Computed values

Hg3ZnS3Se [Pm], with the lattice vectors of Cd3ZnS3Se by PBE0 => calculated smallest direct gap 1.653 eV
LaMn2Ag3 [P6/mmm], with the lattice vectors of LaMn2Ni3 by PBEsol => net moment 0.99 μB per atom